| Formula | Theory | Remark | Result |
|---|---|---|---|
| non-crystalline B–Si–Zr–O (16.6 at.% B, 11.2 at.% Si, 8.3 at.% Zr and 63.9 at.% O) | r2SCAN+rVV10 | a learned potential made the glass | mass per unit volume 2.887 g/cm^3; Young modulus 66.106 GPa; average cation coordination number 4.024; average nearest-neighbor bond length 1.697 Å; formation energy per atom -2.916 eV/atom |
| non-crystalline Hf–Lu–Zr–O (24 at.% Hf, 8.3 at.% Lu, 2.4 at.% Zr and 65.3 at.% O) | r2SCAN+rVV10 | a learned potential made the glass; this method failed its lab check; its conductivities tend to be low | diffuson thermal conductivity (Allen-Feldman) at 300 K 0.791 W/m·K; thermal diffusivity a (T = 300 K) 0.320 mm²/s |
| non-crystalline GeSeS (atomic ratio Ge:Se:S = 8:36:56) | r2SCAN+rVV10 | a learned potential made the glass; its conductivities tend to be high | glass-limit thermal conductivity at 300 K from Cahill's formula 0.26 W/m·K; Cahill-Pohl lower limit to the thermal conductivity at high T 0.26 W/m·K; longitudinal elastic wave speed 2.17 km/s; transverse acoustic velocity 1.15 km/s |
| non-crystalline Hf–Al–Y–La–O (18.5 at.% Hf, 7.3 at.% Al, 5.4 at.% Y, 5.1 at.% La and 63.7 at.% O) | r2SCAN+rVV10 | a learned potential made the glass | glass-limit thermal conductivity at 300 K from Cahill's formula 0.92 W/m·K; Cahill-Pohl lower limit to the thermal conductivity at high T 1.0 W/m·K; longitudinal elastic wave speed 4.97 km/s; transverse acoustic velocity 2.63 km/s |